Q: What does MACE-MPA-0 (machine-learned potential) give for Zn4Mg3STe6 [R3m, rhombohedral]?
A: The E_form is -0.7 eV atom⁻¹.

Q: What does rVV10 give for C14H12N2S4 [P-1, triclinic] (remark: doubtful: the cell isn't fully relaxed)?
A: The E_form is 0.0 eV atom⁻¹.

Task: estimate the DFT-LDA result for Sc3Sb2Se [Immm, orthorhombic] (remark: doubtful: it includes the strain energy of another functional's geometry).
Answer: E_form -1.2 eV atom⁻¹

Task: estimate the r²SCAN+SOC result for Ta3HfSiC2 [Cmcm, orthorhombic] (remark: doubtful: it includes the strain energy of another functional's geometry).
Answer: E_form -0.7 eV atom⁻¹

Task: estimate the HSE result for Zn2PbTl2S4 [C2/m, monoclinic].
Answer: E_form -0.6 eV atom⁻¹

Q: What does rVV10 give for Mo2ZrSe8 [P-3m1, trigonal]?
A: The E_form is -0.3 eV atom⁻¹.

Q: What does r²SCAN give for Ni3Pd6Sn2Bi [P3m1]?
A: The E_form is -0.2 eV atom⁻¹.

Q: What does GGA-PBEsol give for Ga6PSb5 [Pmmm, orthorhombic]?
A: The E_form is 0.1 eV atom⁻¹.

Q: What does DFT-LDA give for MnAg2Sn [Fm-3m]?
A: The E_form is 0.3 eV atom⁻¹.

Task: estimate the DFT-LDA result for NpB2C [R-3m, rhombohedral].
Answer: E_form -0.2 eV atom⁻¹

Q: What does GGA-PBEsol give for Ta3ZrSi2C6 [P3m1, trigonal]?
A: The E_form is 0.0 eV atom⁻¹.

Task: estimate the WC result for LuBaTe2Br [P4/mmm, tetragonal].
Answer: E_form -1.6 eV atom⁻¹